Ca₃Zn₅S₇Se in P3m1 was studied in DFT-PBEsol, where its lowest optical phonon at the zone centre (negative if imaginary) equals -33.79 cm⁻¹, its mean electronic relative permittivity equals 5.398 and its long-wavelength refractive index (mean over directions) equals 2.323.